DFT results

formula, symmetry, system, method, result
CaMg2Bi2(11-20) surface, P-3m1, film thickness 9.6 Å, DFT-LDA, theoretical E_gap 0.60 eV
Zn4TeS3, P-43m, -, DFT (PBE), volume 22.3 Å3/atom